Within r2SCAN+rVV10, BiTaBr2F6 (No. 5) is found to have a density of 5.96 g/cm³ and a cohesive energy of the solid of 4.56 eV/atom.
Within r2SCAN+rVV10, rhombohedral Cr2S3 (No. 148) is found to have a density of 3.93 g/cm³ and a cohesive energy of the solid of 4.40 eV/atom. In experiments on Cr2S3 (R-3), the density is 3.77 g/cm³ (rhombohedral). In experiments on Cr2S3 (phase not stated), the cohesive energy is 4.05 eV per atom (heats of formation).
Within r2SCAN, Na9Ga25N25 (No. 156) is found to have a density of 4.65 g/cm³, a formation energy with respect to competing phases of 38 meV/atom, a cohesive energy of the solid of 3.91 eV/atom and a DOS at the Fermi level of 0.07 per eV per atom.
Li2ZnSi (No. 194) was studied in r2SCAN+rVV10, where its density equals 2.88 g/cm³, its formation energy with respect to competing phases equals -38 meV/atom, its cohesive energy of the solid equals 2.74 eV/atom and its DOS at the Fermi level equals 0.09 per eV per atom.
Within r2SCAN, LaRhGa3 (Cmcm) is found to have a density of 7.70 g/cm³, a formation energy with respect to competing phases of -19 meV/atom, a cohesive energy of the solid of 4.40 eV/atom and a DOS at the Fermi level of 0.32 per eV per atom.
Li4CdN2 (No. 160) was studied in r2SCAN+rVV10, where its density equals 4.18 g/cm³, its formation energy with respect to competing phases equals 131 meV/atom and its cohesive energy of the solid equals 2.75 eV/atom.
Within r2SCAN, NaCl-type CuBr is found to have a density of 6.21 g/cm³, a formation energy with respect to competing phases of 199 meV/atom and a cohesive energy of the solid of 2.79 eV/atom. When CuBr (F-43m) is measured, the density is 5.05 g/cm³ and the cohesive energy is 2.9 eV per atom.
Within r2SCAN+rVV10, K2GaSb2 (No. 62) is found to have a density of 3.70 g/cm³, a formation energy with respect to competing phases of -20 meV/atom and a cohesive energy of the solid of 2.62 eV/atom. As measured, K2GaSb2 (orthorhombic) has a density of 3.64 g/cm³ (X-ray density).